DFT results

Calculations on TaN (P-6m2) (structure type WC, shear plane (0001), shear direction [1-100], other σ$_{ij}$ = 0) with r²SCAN yield a length of the most stretched Ta–N bond at 0% shear strain of 2.226 Å, a length of the most stretched Ta–N bond at 1.4% shear strain of 2.242 Å, a length of the most stretched Ta–N bond at 3.5% shear strain of 2.267 Å, a length of the most stretched Ta–N bond at 7% shear strain of 2.317 Å, a length of the most stretched Ta–N bond at 10.5% shear strain of 2.379 Å and a length of the most stretched Ta–N bond at 14% shear strain of 2.472 Å.